First-principles data

Ba-Sr-Pt compound BaSrPt (space group P3m1), (11$\bar{2}$0) surface, 8.8 Å thick film; DFT-HSE06; mean density of states in a window of roughly ±0.2 eV centred on E$_F$ 0.294 states/eV per atom
Mg4Sc5Ni (space group P4/mmm), (110) surface, 9.0 Å film; r2SCAN+rVV10; mean density of states in a window of roughly ±0.2 eV centred on E$_F$ 1.034 states/eV per atom; DOS spin polarization near E$_F$ 19.45 %; largest atomic spin magnetic moment 0.487 μ_B
W-Ag compound W$_6$Ag (space group R$\bar{3}$), (10$\bar{1}$0) surface, 6.9 Å thick film; optB88-vdW; mean density of states in a window of roughly ±0.2 eV centred on E$_F$ 0.838 states/eV per atom
ZrNiGe (space group P4/nmm); DFT-r2SCAN; mean density of states in a window of roughly ±0.2 eV centred on E$_F$ 0.487 states/eV per atom